Simulation summary

At the LDA level, Be substituting for Si (site 1 of 5) in SiC in P3m1 (20% Be) shows a R at 589 nm of 31.82 %, a n(589 nm) of 1.312, a k (589 nm) of 1.534, a n(193 nm) of 3.416 and a k (193 nm) of 1.551. According to r²SCAN, ScInMnMoO6 in R3, no. 146 (remark: doubtful: two programs disagree under PBEsol) has a R at 589 nm of 12.21 % and a k (589 nm) of 0.024.